DFT results

Compound & Space group & System & Theory & Remark & Result \\
\hline
Ca-Zn compound CaZn & No. 63 & - & DFT (PBEsol) & - & computed band gap 0.00 eV \\
KOsF6 (potassium osmium fluoride) & No. 166 & - & r2SCAN meta-GGA & - & formation energy -2.40 eV per atom \\
Sc6SnSiO2 & Fm-3m & - & DFT-LDA & - & volume 15.8 Å³ per atom \\
Pt4SiP & No. 166 & on the lattice of Rh4SiP & TM & - & density of states within about 0.2 eV of the Fermi level 0.745 states/eV per atom \\
K2Tl3InI6 (potassium thallium indium iodide) & No. 5 & - & HSE06 hybrid DFT & without LO-TO splitting & highest zone-center phonon frequency 104 cm⁻¹ \\
Rh-Pd-Ag compound RhPdAg4 & No. 47 & - & BLYP & - & density of states within about 0.2 eV of the Fermi level 0.530 states/eV per atom; spin polarisation near the Fermi level -27.23 %; largest spin moment on one atom 0.500 μB \\
FePd2Cu & P4/mmm & +1.5% uniaxial strain along [001] & r2SCAN meta-GGA & - & net magnetic moment 0.94 μB per atom \\
half-Heusler IrTiAs & - & -0.5% biaxial strain in the (001) plane & PET-OMAD-S+D3(BJ) (machine-learned potential) & - & energy relative to the unstrained cell 0.413 meV/atom; mean in-plane stress, positive in tension -0.813 GPa \\